DFT (PBE) gives LiPC2O6 (R32) (on the lattice of LiFeC2O6) a mean distance to the nearest neighbour of 1.470 Å and a mean distance from the P site to its 6 nearest neighbours of 2.094 Å.
DFT (PBEsol) gives MoVN2 (P3m1) (-1.5% biaxial strain in the (0001) plane, other dimensions held) a mean distance to the nearest neighbour of 2.069 Å, a shortest distance from V to its first shell of neighbours of 2.035 Å and a longest distance from V to its first shell of neighbours of 2.061 Å.
DFT (PBEsol) gives PtSnTe4 (P2/m) (+2.4% uniaxial strain along [010], other dimensions held) a mean distance to the nearest neighbour of 2.770 Å, a shortest distance from Te to its first shell of neighbours of 2.718 Å and a longest distance from Te to its first shell of neighbours of 3.013 Å.
DFT (r2SCAN) predicts that Al3NiPtMo (Amm2) (+2.4% uniaxial strain along [100], other dimensions held) has a mean distance to the nearest neighbour of 2.626 Å, a shortest distance from Mo to its first shell of neighbours of 2.645 Å and a longest distance from Mo to its first shell of neighbours of 2.965 Å.
DFT (PBE) predicts that AlGa5As6 (P3m1) (on the lattice of Ga5AlP6) has a mean distance to the nearest neighbour of 2.383 Å and a mean distance from the As site to its 4 nearest neighbours of 2.384 Å.
DFT (PBEsol) gives rock salt AlN (+1.2% shear strain between [001] and [110]) a mean distance to the nearest neighbour of 2.022 Å, a shortest distance from N to its first shell of neighbours of 2.022 Å and a longest distance from N to its first shell of neighbours of 2.022 Å.
DFT (r2SCAN) predicts that MoWP3Sb (Cm) (on the lattice of WMoP3As) has a mean distance to the nearest neighbour of 2.329 Å and a mean distance from the Sb site to its 4 nearest neighbours of 2.571 Å.
DFT (PBE) predicts that a two-dimensional crystal of InScSe2Te (on the lattice of ScAsSe2Te) has a mean distance to the nearest neighbour of 2.751 Å, a height between the outermost atoms of 6.642 Å and a mean distance from the In site to its 6 nearest neighbours of 2.890 Å.
DFT (PBE) gives Hg2SSe (P3m1) (on the lattice of Cd2SSe) a mean distance to the nearest neighbour of 2.594 Å and a mean distance from the Hg site to its 4 nearest neighbours of 2.621 Å.
DFT (PBEsol) predicts that ZnCdSe2 (P3m1) (+3% shear strain between [1-100] and [0001]) has a mean distance to the nearest neighbour of 2.492 Å, a shortest distance from Zn to its first shell of neighbours of 2.441 Å and a longest distance from Zn to its first shell of neighbours of 2.498 Å.
DFT (PBE) gives Nb3Mo3CoAg (R3) (+1.5% biaxial strain in the (0001) plane, other dimensions held) a mean distance to the nearest neighbour of 2.571 Å, a shortest distance from Ag to its first shell of neighbours of 2.863 Å and a longest distance from Ag to its first shell of neighbours of 2.894 Å.
rev-vdW-DF2 predicts that WCu2S2Se2 (P2) (+4.5% uniaxial strain along [010], other dimensions held) has a mean distance to the nearest neighbour of 2.308 Å, a shortest distance from Cu to its first shell of neighbours of 2.306 Å and a longest distance from Cu to its first shell of neighbours of 2.888 Å.
DFT (PBEsol) gives Ba2CaFeO4 (Pmmm) (on the lattice of Sr2CaFeO4) a mean distance to the nearest neighbour of 2.126 Å and a mean distance from the Ba site to its 8 nearest neighbours of 2.696 Å.
DFT (PBEsol) gives rock salt NbC (Fm-3m) (+2.4% biaxial strain in the (001) plane, other dimensions held) a mean distance to the nearest neighbour of 2.224 Å, a shortest distance from Nb to its first shell of neighbours of 2.224 Å and a longest distance from Nb to its first shell of neighbours of 2.277 Å.
DFT (PBEsol) predicts that a two-dimensional crystal of PbCl2 has a mean distance to the nearest neighbour of 2.895 Å, a height between the outermost atoms of 2.981 Å, a lattice constant a of 4.298 Å and a mean distance from the Cl site to its 3 nearest neighbours of 2.895 Å.
DFT (PBE) predicts that SnPbS2 (R-3m) (on the lattice of PbZnS2) has a mean distance to the nearest neighbour of 2.754 Å and a mean distance from the Sn site to its 6 nearest neighbours of 2.732 Å.